Calculated properties

* single Ir adatom at an A step (with a square microfacet) of Al(111): r2SCAN+rVV10 (remark: this method missed its lab check on metal adatoms; the adatom is metastable, as it's lower once it enters or rearranges the surface) adatom adsorption energy at the lower step edge, referenced to the isolated atom (negative if bound) -8.378 eV
* isolated Ru adatom at the B-type step (triangular microfacet) on Ag(111): PBEsol (remark: the same calculation in r2SCAN+rVV10 missed its lab check on metal adatoms; the adatom is metastable, as it's lower once it enters or rearranges the surface) adatom adsorption energy at the lower step edge, referenced to the isolated atom (negative if bound) -4.148 eV